Simulation summary

Ca2BiVO6 (Cmc21), (010) surface, ending in half a plane of O over VO by r²SCAN → specific surface energy 0.62 J/m²
triclinic IrY6I10 (P-1, no. 2), (011) slab, outermost layer I, subsurface I (out of YI), I, Y (out of YI), Y and Y by r2SCAN+rVV10 → specific surface energy 0.23 J/m²
tetragonal NbPrNaKO5 (P4/nmm, no. 129), (001) slab, outermost layer a half layer of K, subsurface O by r²SCAN → specific surface energy 0.63 J/m²
tetragonal La4AsS3 (I4/mmm, no. 139), (100) slab, outermost layer La4AsS3, subsurface La4AsS3 by r2SCAN+rVV10 → specific surface energy 0.81 J/m²
paratellurite (tellurium dioxide), (101) slab, outermost layer Te, subsurface O by r²SCAN → specific surface energy 0.37 J/m²
hexagonal FGT (P63/mmc, no. 194), (0001) slab, outermost layer Te, subsurface Fe by r2SCAN+rVV10 → specific surface energy 0.22 J/m²
VO2 (Pbca), (021) surface, ending in 2 O over 2 V by r²SCAN → specific surface energy 0.79 J/m²
orthorhombic Al8Au5La2Si2 (Cmmm, no. 65), (170) slab, outermost layer AlSi, subsurface Al by r²SCAN → specific surface energy 1.24 J/m²
monoclinic CrCuCaS3 (P21/m, no. 11), (001) slab, outermost layer S, subsurface S and Cr by r²SCAN → specific surface energy 0.59 J/m²
cubic ZnY2Se4 (Fd-3m, no. 227), (111) slab, outermost layer a half layer of Y, subsurface Zn by r2SCAN+rVV10 → specific surface energy 0.74 J/m²
orthorhombic In6Sc5Y (Immm, no. 71), (011) slab, outermost layer a half layer of Y, subsurface In by r²SCAN → specific surface energy 1.36 J/m²
clinopyroxene cobalt metagermanate, (010) slab, outermost layer 2 O, subsurface Co by r2SCAN+U → specific surface energy 0.95 J/m²
tetragonal PtRh2Zr (P4/mmm, no. 123), (100) slab, outermost layer a half layer of RhPt, subsurface ZrRh by r²SCAN → specific surface energy 2.62 J/m²
Cu5Zn2Ga2 (C2/m), (010) surface, ending in Cu5Zn2Ga2 over Cu5Zn2Ga2 by r²SCAN → specific surface energy 1.22 J/m²
monoclinic FeCaO2Cl (C2/m, no. 12), (20-1) slab, outermost layer OCl, subsurface Fe by r2SCAN+U → specific surface energy 0.66 J/m²
Cu2MnAl Heusler alloy (Fm-3m), (111) surface, ending in half a plane of Mn over Cu by r²SCAN → specific surface energy 1.89 J/m²
Ti4AlBi2 (I4/mcm), (110) surface, ending in half a plane of Bi over 2 Ti by r²SCAN → specific surface energy 0.87 J/m²
tetragonal GeV4Se8 (I-4m2, no. 119), (001) slab, outermost layer 4 Se, subsurface 2 V by r²SCAN → specific surface energy 0.24 J/m²
2H β-gallium selenide, (0001) slab, outermost layer Se, subsurface Ga by r2SCAN+rVV10 → specific surface energy 0.13 J/m²
orthorhombic GaLiSiO4 (Pna21, no. 33), (210) slab, outermost layer O, subsurface GaO by r²SCAN → specific surface energy 0.97 J/m²
2H-YCuO2 (P63/mmc), (21-30) surface, ending in CuO2 over 2 Y by r²SCAN → specific surface energy 1.06 J/m²
rhombohedral Al6AuDy2Si4 (R-3m, no. 166), (10-14) slab, outermost layer Si, subsurface DyAl2 by r²SCAN → specific surface energy 1.10 J/m²
AgZn2AlS4 (I-42m), (101) surface, ending in half a plane of Ag over S by r²SCAN → specific surface energy 0.57 J/m²
monoclinic Pt4BaAs6 (C2/c, no. 15), (001) slab, outermost layer a half layer of BaPt2, subsurface As by r²SCAN → specific surface energy 1.46 J/m²
α-lithium aluminum hexahydride, (21-34) slab, outermost layer Li2H3, subsurface Li2Al2H6 by r²SCAN → specific surface energy 0.53 J/m²
Ti3P-type Nb3Si (P42/n, no. 86), (001) slab, outermost layer Nb, subsurface Nb and NbSi by r²SCAN → specific surface energy 2.60 J/m²
rhombohedral dibarium nitride (R-3m, no. 166), (0001) slab, outermost layer Ba, subsurface N by r2SCAN+rVV10 → specific surface energy 0.38 J/m²
ureyite (CrNaSi2O6), (110) slab, outermost layer O, subsurface CrO by r2SCAN+U → specific surface energy 1.18 J/m²
tetragonal B2AsP (I-42d, no. 122), (101) slab, outermost layer a half layer of B, subsurface As by r²SCAN → specific surface energy 2.16 J/m²
monoclinic lead phosphate (C2/c, no. 15), (100) slab, outermost layer a half layer of Pb, subsurface O by r²SCAN → specific surface energy 0.28 J/m²
LiNO3 (R-3c), (10-14) surface, ending in O over LiNO by r²SCAN → specific surface energy 0.21 J/m²
monoclinic Mg2Ba3As4 (C2/m, no. 12), (20-1) slab, outermost layer a half layer of Ba, subsurface As by r2SCAN+rVV10 → specific surface energy 0.63 J/m²